ordered In0.75Ga0.25Se [Pm], sheet, 2-layer stack; optB88-vdW (remark: doubtful); E_vac − E_VBM 5.8 eV